DFT (LDA) run on Zr3MoS4Se2Te2 (P1) (remark: doubtful: it includes the strain energy of another functional's geometry) finished: ΔH_mix relative to Mo2S2SeTe (Cm) and Zr2S2SeTe (Cm) = 61.02 meV/atom